intermetallic PtPd₄Cu₄ [I4/mmm, tetragonal], (001) surface, 3.7-Å-thick slab / r2SCAN+rVV10 / work function: 5.0 eV
BaTa₂O₆ (barium metatantalate) [P4/mmm, tetragonal], neutral O vacancy (6-fold site), relative to the pure elements, supercell of 36 atoms / r2SCAN+rVV10 / formation enthalpy: 6.4 eV